Calculated properties

## 4H-SiC (P63mc), Sc on C's site, 4H polytype, hexagonal (h) C site, charge +3, 2 unpaired electrons, Sc relaxed off the site, like an interstitial beside a vacancy, no free-carrier scattering, 1e20 defects/cm³, averaged over directions
PBEsol (partly with r2SCAN force constants) + T-matrix and Boltzmann transport results
remark: the same calculation in r2SCAN missed its lab check on dopants that give free carriers; leaves out scattering by the defect's spin or reorientation; from a small supercell, whose images affect the defect strongly
LTC at 300 K with the defect modelled solely by its mass difference ΔM: 270 W/m·K